Within GGA-PBEsol, Ta₈V (I4/mmm, #139) is found to have a frequency of the lowest Γ-point optical mode (negative values denote imaginary frequencies) of 76.94 1/cm.

Within GGA-PBEsol, SnGaCuSe₄ (Imma, #74) (in the unit cell of CuAlSnSe₄) is found to have a reflectance at 589 nm of 34.54 %, a refractive index at a wavelength of 589 nm of 3.649, an absorption index k at 589 nm of 0.826, a refractive index at a wavelength of 193 nm of 1.619 and an absorption index k at 193 nm of 2.239.

Within SevenNet-l3i5 (machine-learned potential), InY₃N (Pm3̄m, #221) is found to have a V/N of 22.5 Å³ per atom.

Pt₃Fe (I4/mmm, #139) ((001) in-plane biaxial strain of +0.75%) was studied in HSE, where its calculated band gap equals 0.00 eV.

Nb₂SrO₆ (P3̄1m, #162) ((0001) in-plane biaxial strain of -0.8%) was studied in HSE, where its strain component in the direction normal to (0001) equals 0.805 %.

Within MACE-MPA-0 (machine-learned potential), Cu₁₆RuCo (C2/m, #12) is found to have a V/N of 12.1 Å³ per atom.

Within MACE-MPA-0 (machine-learned potential), Ag₃Ir₆Ru (P3m1, #156) is found to have a ΔH_f of 0.17 eV/atom.

IrCr₅ (P4/mmm, #123) (under 2 GPa pressure) was studied in GGA-PBEsol (remark: doubtful), where its maximum site-projected spin moment equals 0.350 μ_B.